Simulation summary

monoclinic Hg2OBr [C2/c] by r2SCAN+rVV10 -> net magnetization 0.00 μB per atom
rhombohedral TiP2O6 [R-3] by r2SCAN+rVV10 -> net magnetization 0.00 μB per atom
orthorhombic BeGeF4 [C222_1] by HSE06+D3 -> net magnetization 0.00 μB per atom
tetragonal RbSrTe4 [P4/nbm] by DFT-r2SCAN -> net magnetization 0.00 μB per atom
orthorhombic VRh3Ge2 [Pmn2_1] by DFT-r2SCAN -> net magnetization 0.00 μB per atom
monoclinic ordered FeTe0.5Se1.5 [Pm] by DFT-r2SCAN -> net magnetization 0.00 μB per atom
BaPdAs [P-6m2] by DFT-r2SCAN -> net magnetization 0.00 μB per atom
trigonal RaFeO3 [P-3m1] by r2SCAN+U -> net magnetization 0.00 μB per atom
Y2AcAg3O6 [P63/mcm] by DFT-r2SCAN -> net magnetization 0.00 μB per atom
tetragonal NaW2O6 [I4mm] by r2SCAN+U (remark: the magnetic order is undecided) -> net magnetization 0.07 μB per atom
Mn2OSe [I-42d] by r2SCAN+rVV10 -> net magnetization 0.00 μB per atom
Na2Nb3B12 [C2/m] by DFT-PBE -> net magnetization 0.00 μB per atom
monoclinic Li3Cu2SbO6 [C2/m] by DFT-r2SCAN -> net magnetization 0.00 μB per atom
monoclinic OsPTe [P2_1/c] by DFT-PBE -> net magnetization 0.00 μB per atom
monoclinic VPO4·H2O [C2/c] by r2SCAN+U -> net magnetization 0.22 μB per atom
MoFe2 Laves phase by DFT-r2SCAN -> net magnetization 1.79 μB per atom
hexagonal LuPt6AgB2 [P6/mmm] by DFT-r2SCAN -> net magnetization 0.00 μB per atom
monoclinic Ti3Se2S2Cl4 [P2/m] by HSEsol -> net magnetization 0.00 μB per atom
trigonal Li3Co2GaO6 [P-3m1] by r2SCAN+U -> net magnetization 0.00 μB per atom
Ba3Fe2O7 [P21/m] by r2SCAN+U -> net magnetization 0.00 μB per atom
monoclinic PtSBr [C2/m] by r2SCAN+rVV10 -> net magnetization 0.00 μB per atom
rhombohedral Ca2CdIrO6 [R-3] by DFT-r2SCAN -> net magnetization 0.00 μB per atom
Cs3OCl [Cmcm] by DFT-r2SCAN -> net magnetization 0.00 μB per atom
orthorhombic Fe2TiO5 [Cmcm] by DFT-PBE -> net magnetization 0.00 μB per atom
monoclinic Rb2BaVI6 [P2_1/c] by DFT-PBE -> net magnetization 0.00 μB per atom
NdYOs3Si3 [P4/nmm] by DFT-r2SCAN (remark: 4f moments left out) -> net magnetization 0.00 μB per atom
trigonal Ba3Gd2Co2O10 [P321] by DFT-r2SCAN -> net magnetization 0.00 μB per atom
trigonal CsPb2F5 [P-3m1] by r2SCAN+rVV10 -> net magnetization 0.00 μB per atom
GaHfTe [P4/nmm] by DFT-PBE -> net magnetization 0.00 μB per atom
orthorhombic Nd2CoNiGa2 [Pmc2_1] by DFT-PBE (remark: 4f moments left out) -> net magnetization 0.00 μB per atom
orthorhombic PtAl3 [Pnma] by DFT-r2SCAN -> net magnetization 0.00 μB per atom
tetragonal Co2PdBe2 [I4/mmm] by DFT-r2SCAN (remark: the magnetic order is undecided) -> net magnetization 0.61 μB per atom